crystal optics for second-harmonic generation (r2SCAN's bands, shifted to HSE06's gap) gives rhombohedral Bi$_2$ZnTiO$_6$ (No. 146) (wavelength: 1550) a walk-off angle along the optimal phase-matching direction at 1550 nm of 3.2 °, an optical anisotropy Δn (1550 nm) of 0.123 and a shortest phase-matched second-harmonic wavelength of 427 nm.